crystal, system, method, remark, result
oxygen vacancy in amorphous In2O3, 180-atom model no. 2, HISS + transition-state theory with r²SCAN prefactors, a learned potential made the glass; not checked against measurements; corrected for the glass's own relaxation, lg(D / cm² s⁻¹) at 100 °C for q = +2 -21.0; lg(D / cm² s⁻¹) at 200 °C for q = +2 -16.6; lg(D / cm² s⁻¹) at 300 °C for q = +2 -13.8; lg(D / cm² s⁻¹) at 400 °C for q = +2 -11.8
interstitial H in amorphous In-Ga-Zn-O with an In:Ga:Zn atomic ratio of 1:1:4, 156-atom model no. 1, HISS + transition-state theory with r²SCAN prefactors, "a learned potential made the glass; the activation energy is too high, to judge by measurements", lg(D / cm² s⁻¹) at 100 °C for q = +1 -17.3